Within DFT-LDA, rhombohedral scandium aluminum magnesium oxide (ScAlMgO4) [#160] is found to have a computed band gap of 4.31 eV.